DFT results

Crystal	System	Method	Remark	Result
Σ9 (552)/(-1-12)[1-10] asymmetric tilt grain boundary in CsCl-type IrAl	-	PBEsol with spin–orbit coupling + Landauer transport	the same calculation in r2SCAN missed its lab check on pure metals' clean boundaries; may not be converged	specific resistance 10.8 fΩ m²; mean electron reflection probability 76.9 %; Landauer conductance per area 0.07110 ×10¹⁵ S/m²
the D022 Al3Nb(112) / 7.3 Cl atoms per nm² / D022 Al3Nb(112) junction	listed from the bottom up, close-packed rows parallel, the two leads twinned	PBEsol + Landauer transport	the same calculation in r2SCAN missed its lab check on sharp joins of pure metals; an idealized interface; sensitive to the cell, as the crystal has few channels	specific resistance 29.0 fΩ m²; mean electron reflection probability 75.8 %; Landauer conductance per area 0.02615 ×10¹⁵ S/m²
fcc rhodium (111) junction containing 12.4 carbon atoms per square nanometre at the interface	bottom to top, close-packed rows parallel, leads twinned	LAK + Landauer transport	the same calculation in r2SCAN missed its lab check on sharp joins of pure metals; an idealized interface; a lower structure may exist	specific resistance 0.622 fΩ m²; mean electron reflection probability 57.9 %; Landauer conductance per area 0.9322 ×10¹⁵ S/m²
fcc Cu(111) / Mo-terminated A15 Mo3Si(001) junction	stack order bottom → top, 17:4 coincidence-lattice match, strained by at most 1.9%, twist angle 7° between consecutive crystals' close-packed rows	LAK + Landauer transport	the same calculation in r2SCAN missed its lab check on sharp joins of pure metals; an idealized interface; a lower structure may exist	specific resistance 1.90 fΩ m²; mean electron reflection probability (incident from the lower Cu) 69.8 %; mean electron reflection probability (incident from the upper Mo3Si) 58.4 %; Landauer conductance per area 0.3370 ×10¹⁵ S/m²
the asymmetric 33.6° grain boundary (-2 -13 5)/(-3 -3 2) (Σ33) in bcc Mo	-	LAK + Landauer transport	the same calculation in r2SCAN missed its lab check	specific resistance 0.886 fΩ m²; mean electron reflection probability (incident from the (-2 -13 5) grain) 51.2 %; mean electron reflection probability (incident from the (-3 -3 2) grain) 50.7 %; Landauer conductance per area 0.5750 ×10¹⁵ S/m²
(110)_bcc//(111)_fcc Mo/Ir interphase boundary	layer sequence from the bottom, lattice-matched with 14:15 surface cells, maximum strain of 1.1%, close-packed rows rotated 11° from the crystal below, about 25% of atoms randomly exchanged between the two boundary planes, most stable of 3 small samples	PBEsol with spin–orbit coupling + Landauer transport	the same calculation in r2SCAN missed its lab check on sharp joins of pure metals; the mixing is imposed, and needn't be stable	specific resistance 0.961 fΩ m²; mean electron reflection probability (incident from the lower Mo) 49.2 %; mean electron reflection probability (incident from the upper Ir) 66.6 %; Landauer conductance per area 0.6021 ×10¹⁵ S/m²
asymmetric 55° (1̄1 7 4 1)/(3̄ 4 1̄ 6̄) grain boundary in hcp Ru	-	PBEsol + Landauer transport	the same calculation in r2SCAN missed its lab check	specific resistance 0.836 fΩ m²; mean electron reflection probability (incident from the (-11 7 4 1) grain) 53.3 %; mean electron reflection probability (incident from the (-3 4 -1 -6) grain) 60.6 %; Landauer conductance per area 0.6815 ×10¹⁵ S/m²
8 N atoms/nm² at the interface between CsCl-type RhAl(110) and CsCl-type RhAl(110)	bottom layer named first, in-plane close-packed directions parallel	PBEsol + Landauer transport	the same calculation in r2SCAN missed its lab check on sharp joins of pure metals; an idealized interface	specific resistance 3.21 fΩ m²; mean electron reflection probability 57.5 %; Landauer conductance per area 0.1790 ×10¹⁵ S/m²
the W2N (fcc metal with ordered N in half of its octahedral holes)(001) / fcc Rh(111) junction	listed from the bottom up, matched at 5:15 surface cells, strained by up to 1.5%, each crystal's close-packed rows turned from the last one's by 4°	r2SCAN + Landauer transport	this method missed its lab check on sharp joins of pure metals; an idealized interface; may not be converged; it has moments that may be an artifact	specific resistance 2.20 fΩ m²; mean electron reflection probability (incident from the lower W2N) 55.4 %; mean electron reflection probability (incident from the upper Rh) 85.7 %; Landauer conductance per area 0.3201 ×10¹⁵ S/m²
Σ73 (1 1 12)[1-10] symmetric tilt grain boundary in bcc Ta	-	PBEsol with spin–orbit coupling + Landauer transport	the same calculation in r2SCAN missed its lab check	specific resistance 0.497 fΩ m²; mean electron reflection probability 47.3 %; Landauer conductance per area 0.9521 ×10¹⁵ S/m²
the D513 Ni2Al3(11-20) / 7.4 Cl atoms per nm² / D513 Ni2Al3(11-20) junction	listed from the bottom up, close-packed rows parallel	r2SCAN + Landauer transport	this method missed its lab check on sharp joins of pure metals; an idealized interface; a lower structure may exist	specific resistance 3.96 fΩ m²; mean electron reflection probability 69.1 %; Landauer conductance per area 0.1744 ×10¹⁵ S/m²
(10-12) twin boundary in WC-type WC	-	PBEsol + Landauer transport	the same calculation in r2SCAN missed its lab check on pure metals' clean boundaries	specific resistance 3.89 fΩ m²; mean electron reflection probability 52.6 %; Landauer conductance per area 0.1355 ×10¹⁵ S/m²